Computed values

DFT (r2SCAN) gives monoclinic SiGe3O8 (P2) an ε(0) of 12.6.